First-principles data

The scandium-gallium pair (Sc(Mg)–Ga(Mg)) in MgO (charge -1, spin 1/2, about C2v symmetry, nucleus: Mg with 6 O at 2.09 to 2.16 Å, 2.88 Å from the atom with the most spin, mean of 4 alike) was studied in DFT-HSE06 (remark: the isotropic part lacks core polarization), where its isotropic part of the ²⁵Mg hyperfine tensor equals -1.23 MHz and its anisotropic ²⁵Mg hyperfine coupling constant b (A∥ = a + 2b) equals -0.43 MHz.